Crystal; Space group; Theory; net spin moment [Bohr magnetons per atom]
EuScSi2O7; C2; DFT-r2SCAN; 0.55